Within r2SCAN+rVV10, LiMg2InO4 in I4/mmm is found to have a density of 4.92 g/cm³, an energy above competing phases of 25 meV/atom and a cohesive energy of 4.90 eV/atom.